Simulation summary

Calculations on the reaction C6H6N* + H2O → aniline + OH* at a full inhibitor layer of aniline (bound by aniline → C6H6N* + ½ H2; 2.0 per nm²) on clean W(110) (lateral cell area: 1.48 nm²) with RPBE//r2SCAN+rVV10 (remark: r2SCAN+rVV10 missed its lab check on layers' densities and losses; a higher saddle may lie on the way; includes a rearrangement of the surface; the saddle covers only part of the step; the top comes before the co-reactant splits) yield an activation energy from the adsorbed state of 0.38 eV. With PBEsol on r2SCAN geometries, we obtain for slip by 1/6[11-2] on the (111) plane in GaP (gallium phosphide) [F-43m] (glide set, 3% compressive strain normal to the slip plane, including the work done against the constant normal stress) (remark: not checked against measurements) a γ_us (normal relaxation only) of 1563 mJ/m² and a γ-surface energy at the full slip vector, atoms relaxed only perpendicular to the slip plane of 58.8 mJ/m².